DFT results

Compound & Space group & Theory & Mean electronic relative permittivity & Long-wavelength refractive index (mean over directions) \\
\hline
SrZn2O3 & Immm & HLE16 & 3.549 & 1.884 \\